DFT results

DD-r2SCANH with spin-orbit coupling run on Tl2Cu2Zr3Se8 [C2/m] finished: calculated energy gap = 1.1 eV
DFT-r2SCAN run on Sr2BN2F [Pnma] finished: calculated energy gap = 3.1 eV
DD-r2SCANH with spin-orbit coupling run on MgIn2SnN4 [I-4] finished: calculated energy gap = 1.5 eV
r2SCANh run on Ba15MoP48 [P1] finished: calculated energy gap = 1.1 eV